First-principles data

[HSE06 hybrid DFT] wurtzite GaN (P63mc), Ca on Ga's site next to a vacancy of N, charge +1, spin 1/2, about Cs symmetry: total spin population on the Ca atoms = 0.13 electrons, total spin population on the Ga atoms = 0.55 electrons, total spin population on the N atoms = 0.32 electrons